crystal & symmetry & case & theory & remark & result \\
\hline
Mg2Ag2In intermetallic & - & (100) film, ~8 Å thick, indexed on the ordered crystal's axes, outermost Ag replaced by Au & HSE06 & - & calculated bandgap energy 0.0 eV \\
Y2Sc4Ge3O2 & I4/mmm, #139 & neutral V_O center, 33-atom simulation cell & r2SCAN & - & DOS within ~0.4 eV of E_F 0.547 states/eV per atom \\
Sc3RhPd2Ga3 & P-62m & - & PBEsol & - & DOS within ~0.2 eV of E_F 0.665 states/eV per atom \\
HfZr3Al2 & P-3m1 & - & PET-OMAD-S (machine-learned potential) & - & E_form -0.3 eV atom⁻¹ \\
MnP-type palladium monosilicide & Pnma, #62 & Cu_Pd center, 1/16 substitution & SOGGA & - & DOS within ~0.4 eV of E_F 0.293 states/eV per atom \\
Ni3Si & I4/mmm & - & r2SCAN & - & unit-cell parameter a 3.494 Å; c lattice constant 13.68 Å \\
BaRuAs & P4/nmm & - & r2SCAN+SOC & - & atomic volume 29 Å³/atom \\
rubidium osmium oxide (Rb2OsO4) & I-42m, #121 & (1 0 1) facet, 10.2 Å thick film & HSE06 & - & calculated lowest direct band-gap energy E_dir 2.592 eV \\
scandium palladium aluminum silicide (Sc3PdAl3Si2) & P-62m, #189 & (10-10) facet, 22.8 Å thick film & r2SCAN & - & DOS within ~0.2 eV of E_F 0.347 states/eV per atom \\
ruthenium cobalt nickel silicide (RuCoNi6Si8) & Pm, #6 & - & r2SCAN+rVV10 & - & DOS within ~0.4 eV of E_F 0.274 states/eV per atom \\
zirconium tantalum aluminum carbide (Zr3Ta2AlC2) & P3m1, #156 & (11-20) facet, 6.3 Å thick film & LDA & doubtful: it includes the strain energy of another functional's geometry & γ_surf 2.7 J/m² \\
RuCo2Ni3Al6 intermetallic & Pmm2, #25 & - & vdW-DF2 & - & net spin moment 0.1 μ_B/atom \\
CrZnSF5 & P1, #1 & neutral O_i center, 32-atom simulation cell & r2SCAN-L & - & cell spin magnetic moment 12 μ_B; maximum local spin moment 2.773 μ_B \\
lanthanum zirconium telluride (LaZrTe3) & C2/m, #12 & (1 0 0) facet, 12.6 Å thick film & PET-MAD-S 1.6 (machine-learned potential) & - & γ_surf 0.3 J/m² \\
ordered Hf0.5ZrTi0.5S3O & C2, #5 & - & SCAN & doubtful & electron effective mass 4.52 m0 \\
La2Pd6Al intermetallic & P-3m1, #164 & (10-10) facet, 19.8 Å thick film & r2SCAN & - & DOS within ~0.2 eV of E_F 0.343 states/eV per atom \\